Computed values

crystal  system  functional  remark  result
gas-phase reaction HN(CH3)2 + Si(NH2)4 → NH3 + Si(NH2)3(N(CH3)2)  second reactant: a molecular model of an amino group; surface modeled: silicon nitride  PBE0-D3(BJ)//ωB97X-D3(BJ)  not checked against measurements  298 K reaction enthalpy 1.6 kJ/mol
missing oxygen atom in amorphous In-Ga-Zn oxide with In, Ga and Zn in the atomic ratio 1:3:2  averaged over O sites with 1 Ga + 3 Zn neighbours  DFT-r2SCAN  a learned potential made the glass; not checked against measurements  site energy relative to the O-site mean in charge state +2 -0.21 eV